First-principles data

Task: estimate the vdW-DF3-opt2 result for NaKRb (space group #129).
Answer: average volume per atom 65.7 Å3/atom

Task: estimate the r2SCAN+rVV10 result for PtK (space group #194).
Answer: average volume per atom 30.2 Å3/atom